Calculated properties

GeSiO₄ in Cmmm, orthorhombic, +2% (001) biaxial strain by GW (G₀W₀@PBE) → theoretical band-gap energy 5.06 eV
Ti₂Pt₂SiGe in P-4m2, tetragonal, uniaxial strain ∥ [100]: -3.6% by GW (G₀W₀@PBEsol) → theoretical band-gap energy 1.05 eV
In2GaAlN4 in P3m1, P3m1 order with 30% unlike pairs by DFT (PBEsol) → ρ_calc 6.034 g/cm³, average distance from each atom to its closest neighbor 1.981 Å, cell parameter a 3.332 Å, unit-cell parameter c 21.89 Å
MoCoSi₄ in R-3m, rhombohedral, under 10 GPa pressure by revTPSS → electronic DOS in a window of about ±0.2 eV centered on the Fermi energy 0.358 states/eV per atom
In₂Ga₃As₅ in Imm2, orthorhombic, -2.4% (001) biaxial strain by DFT (LDA) → average volume per atom 23.7 Å^3/atom
TiSnS₂Se₂, 2D form, using the HfSnS₂Se₂ cell parameters by rev-vdW-DF2 → electronic DOS in a window of about ±0.2 eV centered on the Fermi energy 0.378 states/eV per atom
KRbY₂Cd₂As₄ in Cm, monoclinic, +3% (001) biaxial strain, out-of-plane dimension fixed by PET-OMAD-S+D3(BJ) (machine-learned potential) → strain energy per atom 14.79 meV/atom, average in-plane stress (σxx + σyy)/2 (tensile > 0) 2.915 GPa
HfZr₃O₈ in C2/c, monoclinic by SevenNet-0+D3(BJ) (machine-learned potential) → enthalpy of formation -3.46 eV per atom